Q: What does HSE06 give for HfV₂Ga₄ [I4/mmm]?
A: The volume per atom is 15.1 Å3/atom.

Q: What does HSE06 give for CoB [Cmcm]?
A: The D(E) averaged from about 0.2 eV below to about 0.2 eV above E_F is 0.165 states/eV per atom and the average band velocity magnitude at E_F is 5.427 10⁵ m/s.

Q: What does DD-r2SCANH give for Sc₂InGaN₄ [Cmmm]?
A: The theoretical direct gap E_g,dir is 1.514 eV.

Task: estimate the PBEsol+DMFT result for VCu₃ [Pm3̄m] (cell parameters taken from VIr₃).
Answer: largest screened d-shell local moment in the paramagnetic phase 3.170 μ_B and highest instantaneous on-site magnetic moment of the d electrons 3.383 μ_B

Q: What does r2SCAN+rVV10 give for MgCdSi2Sb2As2 [C2] (remark: doubtful: it includes the strain energy of another functional's geometry)?
A: The ΔH_f is -0.13 eV atom⁻¹.

Task: estimate the PET-OMAD-S (machine-learned potential) result for La₂Ag₄ZnIn₃ [Amm2] (+6.75% [100]/[010] shear strain) (remark: without LO-TO splitting).
Answer: ω_max(Γ) 222 1/cm

Task: estimate the r²SCAN result for CsCuF₅ [Immm].
Answer: D(E) averaged from about 0.2 eV below to about 0.2 eV above E_F 0.091 states/eV per atom, shear modulus (VRH average) 15.39 GPa, VRH Young's modulus 39.19 GPa, polycrystalline Poisson's ratio ν (Hill average) 0.273, polycrystalline longitudinal sound velocity 3.398 km/s and polycrystalline transverse sound velocity 1.899 km/s

Q: What does HSE06 give for W₅Ag [Cmmm] ((001) plane strained biaxially by +2%) (remark: without LO-TO splitting)?
A: The ω_max(Γ) is 208 1/cm.

Task: estimate the r²SCAN result for Ca₅AsP₇ [Cm].
Answer: volume per atom 22.8 Å3/atom

Task: estimate the r²SCAN result for MgCdZnO₃ [P3m1] (uniaxial strain ε = -1.5% along [11̄00]).
Answer: cell parameter a 3.287 angstrom, lattice parameter c 8.369 angstrom, crystallographic density D_x 5.243 g/cc, average nearest-neighbor distance ⟨d_NN⟩ 1.995 angstrom, shortest O nearest-neighbour distance 1.939 angstrom and d_max from O to its first coordination shell 2.201 angstrom

Q: What does PET-OMat-S (machine-learned potential) give for Hg₂Mg₄SeTe₅ [P3m1]?
A: The minimum optical phonon frequency ω_min at the Γ point (imaginary modes negative) is 15.69 1/cm.

Q: What does HSE06 give for Ag₆SbAsO₈ [P23] (remark: doubtful: the cell and its end members may not have kept one structure)?
A: The alloy formation enthalpy from the P4̄3n parent compounds Ag₃AsO₄ and Ag₃SbO₄ is 4.451 meV atom⁻¹.

Task: estimate the HSE06 result for Zr₆PdSi₂ [P6̄2m].
Answer: theoretical energy gap 0.00 eV

Task: estimate the PBEsol result for LaIrH6 [R-3m] (-1.2% biaxial strain in the (11-20) plane).
Answer: E(ε) − E(0) 1.296 meV atom⁻¹ and average in-plane normal stress (+ tensile, − compressive) -1.960 GPa

Q: What does r2SCAN+D3(BJ) give for ThOHI [R-3m]?
A: The minimum optical phonon frequency ω_min at the Γ point (imaginary modes negative) is 49.01 1/cm.

Task: estimate the HSE06 result for Fr2LuAgI5Br [I4mm].
Answer: theoretical energy gap 3.25 eV

Q: What does r²SCAN give for Pb₄SSe₂Te [C2/m]?
A: The volume per atom is 30.0 Å3/atom.

Q: What does LDA give for Cu₂TeCl₆ [R3̄]?
A: The second-order elastic constant C33 is 30.45 GPa, the second-order elastic constant C44 is 6.20 GPa and the polycrystalline Poisson's ratio ν (Hill average) is 0.330.

Task: estimate the optPBE-vdW result for Sc2SbTe [P-6m2] (on the lattice of Sc2SbSe).
Answer: theoretical energy gap 0.00 eV

Q: What does PBEsol give for In2Al4P5Sb [P3m1]?
A: The minimum optical phonon frequency ω_min at the Γ point (imaginary modes negative) is 34.20 1/cm, the lattice thermal conductivity at 300 K, averaged over x, y and z is 18.39 W/m-K, the lattice thermal conductivity κ_⊥ (normal to c) at 300 K is 23.39 W/m-K and the isotopically pure lattice thermal conductivity κ_pure at 300 K, averaged over x, y and z is 18.46 W/m-K.

Task: estimate the N12 result for Ti2AgPdGa2 [P-6m2] (at 12 GPa).
Answer: D(E) averaged from about 0.2 eV below to about 0.2 eV above E_F 0.708 states/eV per atom

Q: What does MACE-MPA-0 (machine-learned potential) give for ScCoFeGe2 [I-4m2]?
A: The minimum optical phonon frequency ω_min at the Γ point (imaginary modes negative) is 107.3 1/cm.

Task: estimate the PET-MAD-S 1.6 (machine-learned potential) result for Mg₃ZnSe₄ [R3̄m] (remark: without LO-TO splitting).
Answer: ω_max(Γ) 336 1/cm

Task: estimate the PBEsol result for Ti₄CoPd [Cmmm].
Answer: bulk modulus B_0 159 GPa